Simulation summary

Q: What does AM05 give for the (10-10) face of La3Pt2In3 (P-62m, no. 189) (20.2-Å-thick slab) (remark: doubtful: it includes the strain energy of another functional's geometry)?
A: The surface energy γ is 1.27 J m-2.

Q: What does MS-B86bl give for Nb_{V} in VNi2Ga (I4/mmm, no. 139) (on 1 of 8 sublattice sites) (remark: doubtful: it includes the strain energy of another functional's geometry)?
A: The energy of substitution is -0.19 eV.

Task: estimate the DFT (PBEsol) result for the (10-11) face of BaGa3 (P6_3/mmc, no. 194) (7.3-Å-thick slab).
Answer: density of states N(E) averaged over approximately EF ± 0.2 eV 0.660 states/eV per atom

Task: estimate the HSE12 result for HfNiP (Pnma, no. 62).
Answer: density of states N(E) averaged over approximately EF ± 0.4 eV 0.298 states/eV per atom